First-principles data

A pair made of fluorine at the oxygen position and boron at the magnesium position in MgO (magnesium oxide) (charge -1, spin 1/2, about Cs symmetry, nucleus: Mg with 5 O at 2.02 to 2.42 Å and 1 B at 2.25 Å, 2.25 Å from the atom with the most spin) was studied in r2SCAN on HSE06 geometries (remark: the isotropic part lacks core polarization), where its A_iso(²⁵Mg) equals -48.0 MHz and its axial component b of the ²⁵Mg hyperfine tensor (A_∥ = A_iso + 2b) equals -2.49 MHz.